DFT results

Ca2GaSi3 [#44] / r2SCAN / plasma frequency ω_p 4.25 eV / Fermi-surface rms average of v_F 6.84 ×10⁵ m/s / ρλ 19.7 ×10⁻¹⁶ Ω m² / lowest plasma frequency ω_p 3.51 eV / max. plasma freq. 5.06 eV / figure of merit ρλ along the optimal transport axis 14.3 ×10⁻¹⁶ Ω m²
Pb2CdTeO6 [C2/c] / r2SCAN / G-modulus 37.8 GPa / tensile modulus 102 GPa / Poisson's ratio 0.35 / D_calc 8.83 g cm⁻³ / K 111 GPa / universal anisotropy index A^U 0.20; vs experiment: Pb2CdTeO6 (monoclinic): density 8.932 g/cm³ (calculated from X-ray cell)
C7H3AgN2O6 [#14] / HSE06 / calculated E_g^dir 2.35 eV / bandgap calculated with spin–orbit coupling (SOC) 2.32 eV
NbRhSb [#216] / r2SCAN / E_f -0.44 eV atom⁻¹
Sr2RhAl3 [P63/mmc] / r2SCAN / reflectance trough wavelength 610 nm / reflectivity at the dip 49 %
Ti6NbZn5 [#65] / r2SCAN / Ti-3d N(E_F) per eV per Ti atom 1.06 / Nb-4d N(E_F) per eV per Nb atom 0.48 / Zn-3d N(E_F) per eV per Zn atom 0.019
Li2BaSbH [#63] / r2SCAN / EFG tensor eigenvalue V_zz for Li 0.035 ×10²¹ V/m² / EFG asymmetry parameter η at the Li site 0.26 / Li NQCC (absolute value) 0.034 MHz / highest zero-field quadrupole resonance frequency of the Li nuclei 0.017 MHz / EFG tensor eigenvalue V_zz for Ba 11.3 ×10²¹ V/m² / EFG asymmetry parameter η at the Ba site 0.89
Li2BaMg2Ge2 [#166] / r2SCAN / absorption cross section per unit volume of a small sphere in water from 400 to 700 nm 9.9 μm²/μm³ / absorption cross section per unit volume of a small sphere in water from 700 to 1350 nm 2.5 μm²/μm³